Calculated properties

Formula; Space group; Case; Theory; Remark; Result
trigonal Cd2AsBr; P3m1, #156; -; PET-OMAD-S+D3(BJ) (machine-learned potential); without LO-TO splitting; highest phonon wavenumber at q = 0 (without LO–TO splitting) 229 1/cm
rhombohedral Sc3GaO6; R3, #146; biaxial ε∥ = +1%, (0001) plane; r2SCAN meta-GGA; -; V/N 11.4 Å³/atom
orthorhombic Sn2AuSb2; C222, #21; ε_[100] = -1.5%, uniaxial; r2SCAN meta-GGA; -; maximum distance from Sb to its first-shell neighbors 3.101 angstrom
trigonal AlGaInN3; P3m1, #156; -; DFT (PBEsol); -; conduction-band effective mass 0.13 m_e